DFT results

MgGa2 (Pbam) (r2SCAN structure, axes c < a < b) was studied in r2SCAN + spin-orbit coupling, where its product ρλ of resistivity and mean free path (constant mean free path, along a) equals 19.5 ×10⁻¹⁶ Ω m², its product ρλ of resistivity and mean free path (constant mean free path, along b) equals 32.5 ×10⁻¹⁶ Ω m², its product ρλ of resistivity and mean free path (constant mean free path, along c) equals 12.0 ×10⁻¹⁶ Ω m² and its product ρλ of resistivity and mean free path (constant mean free path, from the conductivity's mean over directions) equals 18.1 ×10⁻¹⁶ Ω m².